Simulation summary

ScIr3Si7 (R-3c, No. 167) by DFT-r2SCAN → interband ε2 (3 eV) 17, interband ε2 (5 eV) 16
YMgPtAu (F-43m, No. 216) by DFT-r2SCAN → energy of formation -0.92 eV/atom
pyrite-type NiAs2 by DFT-r2SCAN → states at the Fermi level 0.22 per eV per atom
Chevrel-phase SrMo6Se8 by DFT-r2SCAN → colour CIELAB (L*) 69, colour CIELAB (a*) -5, colour CIELAB (b*) 0.00, colour CIELAB (C*) 5
Pd4BiSe (Imma, No. 74) by DFT-r2SCAN → energy of formation -0.21 eV/atom
Pd4PtZn3 (Pmmm, No. 47) by DFT-r2SCAN → resistivity times mean free path along worst axis 16.2 ×10⁻¹⁶ Ω m²
MnCr2S4 (C2/m) by DFT-r2SCAN → distance to the next valence band of its spin 0.27 eV
LaFe3Al2 (P6/mmm) by DFT-r2SCAN → mean Bader basin volume (La) 21.7 Å³, mean Bader basin volume (Fe) 18.1 Å³, mean Bader basin volume (Al) 12.5 Å³